magnesium mercury tin arsenide MgHgSn2As4 (#82), Al_Mg defect, defect formation energy minimized over growth conditions | r2SCAN+rVV10 with HSE06 band edges (remark: further charges may be stable) | defect formation energy E^f for a mid-gap Fermi level: -0.08 eV
yttrium copper antimonide Y3Cu3Sb4 (#220), Pr_Y defect, defect formation energy minimized over growth conditions | r2SCAN with HSE06 band edges | defect formation energy E^f for a mid-gap Fermi level: 0.22 eV
Mg4Te3S (#31), I_Te defect, Wyckoff position 2a at (0, 0.16, 0.61), chemical potentials most favourable to the defect | r2SCAN+rVV10 with HSE06 band edges (remark: further charges may be stable) | defect formation energy E^f for a mid-gap Fermi level: 0.00 eV
BiRhSe (P213), Se vacancy, in the growth that favours it most | r2SCAN with HSE06 band edges (remark: further charges may be stable) | defect formation energy E^f for a mid-gap Fermi level: 1.96 eV
Li4GeO4 (#63), Mg_Li defect, 8e position (0.16, 0, 0), grown under conditions most conducive to this defect | r2SCAN with HSE06 band edges | defect formation energy E^f for a mid-gap Fermi level: 0.46 eV
calcium fluoride CaF2 (#225), Sc_Ca defect, defect formation energy minimized over growth conditions | r2SCAN with HSE06 band edges | defect formation energy E^f for a mid-gap Fermi level: -2.10 eV
PtP2S6 (#5), V_Pt defect, defect formation energy minimized over growth conditions | r2SCAN+rVV10 with HSE06 band edges (remark: further charges may be stable) | defect formation energy E^f for a mid-gap Fermi level: 2.50 eV
chalcopyrite CdSiAs2 (#122), As_Si defect, defect formation energy minimized over growth conditions | r2SCAN with HSE06 band edges | defect formation energy E^f for a mid-gap Fermi level: 0.84 eV
mercury zinc sulfide HgZnS2 (#115), N_S defect, defect formation energy minimized over growth conditions | r2SCAN with HSE06 band edges | defect formation energy E^f for a mid-gap Fermi level: 3.69 eV
LiZn(CO3)(OH) (#31), H_i defect, defect formation energy minimized over growth conditions | r2SCAN with HSE06 band edges | defect formation energy E^f for a mid-gap Fermi level: 1.40 eV
δ′-SrSiO3, Si_i defect, defect formation energy minimized over growth conditions | r2SCAN with HSE06 band edges | defect formation energy E^f for a mid-gap Fermi level: 3.08 eV
K2Zr(BO3)2 (#166), Zr_K defect, defect formation energy minimized over growth conditions | r2SCAN with HSE06 band edges | defect formation energy E^f for a mid-gap Fermi level: 2.67 eV
PtO2N2 (#166), H_i defect, in equilibrium with the host's decomposition products | r2SCAN+rVV10 with HSE06 band edges | defect formation energy E^f for a mid-gap Fermi level: 0.98 eV
sodium lithium copper bromide NaLi2CuBr4 (#121), Mg_Cu defect, in equilibrium with the host's decomposition products | r2SCAN+rVV10 with HSE06 band edges (remark: further charges may be stable) | defect formation energy E^f for a mid-gap Fermi level: 1.85 eV
Sr3Si2As4 (#15), C_As defect, Wyckoff position 8f (0.25, 0.2, 0.28), at the chemical potential limit most favorable to the defect | r2SCAN+rVV10 with HSE06 band edges (remark: further charges may be stable) | defect formation energy E^f for a mid-gap Fermi level: 2.95 eV
P-phase Cu2MoS4, Ta_Mo defect, defect formation energy minimized over growth conditions | r2SCAN+rVV10 with HSE06 band edges | defect formation energy E^f for a mid-gap Fermi level: 0.29 eV
potassium strontium cobalt hydride KSrCoH6 (#216), H_i defect, in equilibrium with the host's decomposition products | r2SCAN with HSE06 band edges | defect formation energy E^f for a mid-gap Fermi level: 0.72 eV
barium calcium oxide BaCaO2 (#62), V_Ba defect, defect formation energy minimized over growth conditions | r2SCAN with HSE06 band edges (remark: further charges may be stable) | defect formation energy E^f for a mid-gap Fermi level: 0.42 eV
C14H14N12O6Zn (#2), V_N defect, Wyckoff position 2i (0.0, 0.1, 0.24), chemical potentials set by the decomposition products | r2SCAN+rVV10 with HSE06 band edges (remark: further charges may be stable) | defect formation energy E^f for a mid-gap Fermi level: 1.36 eV
La3Mo4O16F (#2), H_i defect, defect formation energy minimized over growth conditions | r2SCAN with HSE06 band edges | defect formation energy E^f for a mid-gap Fermi level: 0.07 eV
calcium indium oxide CaIn2O4 (#227), O_i defect, defect formation energy minimized over growth conditions | r2SCAN with HSE06 band edges | defect formation energy E^f for a mid-gap Fermi level: 2.11 eV
Cu2HgSnSe3S (#8), Se_S defect, defect formation energy minimized over growth conditions | r2SCAN with HSE06 band edges (remark: Its formation energy is below zero at every Fermi level, so either the crystal takes up this defect in bulk, or a competing phase that would limit it isn't listed) | defect formation energy E^f for a mid-gap Fermi level: -0.11 eV
Os2Si3 (Pbcn), interstitial H, in the growth that favours it most | r2SCAN with HSE06 band edges | defect formation energy E^f for a mid-gap Fermi level: 1.17 eV
4BS (Pb5O4(SO4)), Li_Pb defect, 4e position (0.38, 0.06, 0.62), grown under conditions most conducive to this defect | r2SCAN with HSE06 band edges (remark: further charges may be stable) | defect formation energy E^f for a mid-gap Fermi level: 0.66 eV